Calculated properties

ML InSe on an IrTe2 electrode; r²SCAN+rVV10; work of separation without relaxation 0.333 J m-2; out-of-plane spacing between the 2D layer and the electrode 3.16 Å; vacuum level shift on adding the 2D layer -0.126 eV
Os3Ta/SiO2 interface; r2SCAN (remark: a learned potential made the glass); ideal work of separation with unrelaxed surfaces 1.422 J m-2
Nb3W/SiO2 interface; r2SCAN (remark: a learned potential made the glass); ideal work of separation with unrelaxed surfaces 2.238 J m-2